{"formula": "polar Pca2₁ phase of HfO2 with 3.12 cat.% Ca and compensating vacancies on 1.56% of O sites", "case": "(001) film at +2% biaxial strain, one quasi-random Hf31CaO63 cell, uniform polarization reversal with the polar and spacer layers swapping roles", "xc": "r2SCAN", "remark": "the same calculation in r2SCAN+rVV10 missed its lab check; real films switch at far lower fields", "intrinsic switching field from the maximum slope of the energy path, forward [MV/cm]": 25.9, "homogeneous-switching coercive field from the path's steepest slope, backward [MV/cm]": 17.0}
{"formula": "RhCl(PF3)* on Rh(111)", "xc": "RPBE//rev-vdW-DF2", "remark": "the same calculation in rev-vdW-DF2 missed its lab check", "energy of formation from Rh(s), HCl(g), HF(g), PH3(g) and H2(g) [eV]": -1.84}
{"formula": "β-Si3N4(0001) with 6.0 OH and 6.0 NH per nm²", "case": "aniline adsorbed, 1.50 nm² cell", "xc": "HSE06-D3(BJ)//r2SCAN+rVV10", "remark": "not checked against measurements; the slab has a lower form", "adsorption energy for molecular (undissociated) adsorption, negative if favorable [eV]": -0.83}
{"formula": "reaction SiCl* → Cl* + Si* on Si/Ti-terminated C54-TiSi2(131) (axes a < b < c)", "xc": "rev-vdW-DF2", "remark": "not checked against measurements", "reaction energy E_rxn, non-interacting separate adsorbates [eV]": -1.02}